Simulation summary

CpH adsorbed on Mo(111)
functional: detailed balance with unit sticking on RPBE//rev-vdW-DF2
remark: the same calculation in rev-vdW-DF2 missed its lab check on binding energies
log10 of the desorption rate constant in s⁻¹ (200 °C): 7.3
log10 of the desorption rate constant in s⁻¹ (300 °C): 9.1
log10 of the desorption rate constant in s⁻¹ (400 °C): 10.4